When C12H14O7 [P21] is calculated with r2SCAN+rVV10, the formation energy from the elements is -0.42 eV per atom. When Na1 O2 Ru1 [#12] is calculated with r2SCAN, the formation energy from the elements is -1.31 eV per atom. We ran r2SCAN+rVV10 on RaSeCl [Immm] and found that its formation energy from the elements is -2.23 eV per atom. When Ac1 Ce3 K4 Se8 [#166] is calculated with r2SCAN+rVV10, the formation energy from the elements is -2.04 eV per atom. We ran r2SCAN on O33 Ru10 Sr11 [#2] and found that its formation energy from the elements is -2.05 eV per atom. When Tl2CaHfO6 [R3] is calculated with r2SCAN, the formation energy from the elements is -2.15 eV per atom. We ran r2SCAN+rVV10 on C₁₈H₁₆N₂S₂ [#2] and found that its formation energy from the elements is 0.02 eV per atom. We ran r2SCAN on In2 Sc3 Ti3 [#6] and found that its formation energy from the elements is -0.28 eV per atom. We ran r2SCAN on Pd5Au4Bi [P4/mmm] and found that its formation energy from the elements is -0.11 eV per atom. We ran r2SCAN on Ga1 Rh1 Ti2 [#216] and found that its formation energy from the elements is -0.65 eV per atom. We ran r2SCAN on Ni1 Se4 Zr2 [#12] and found that its formation energy from the elements is -1.25 eV per atom. We ran r2SCAN on Fe2 Pt5 [#15] and found that its formation energy from the elements is -0.24 eV per atom. We ran r2SCAN on Ga1 Pd3 Sr3 [#12] and found that its formation energy from the elements is -0.65 eV per atom. When Au1 Bi1 S1 Se1 [#160] is calculated with r2SCAN+rVV10, the formation energy from the elements is -0.18 eV per atom. We ran r2SCAN on Cu1 P2 Pd7 [#139] and found that its formation energy from the elements is -0.38 eV per atom. We ran r2SCAN on Ge1 K1 O5 Pa1 [#15] and found that its formation energy from the elements is -2.80 eV per atom.